First-principles data

HfPt2S6 in C2/m, #12 was studied in optB88-vdW (remark: doubtful: it includes the strain energy of another functional's geometry), where its formation energy equals -0.88 eV atom⁻¹.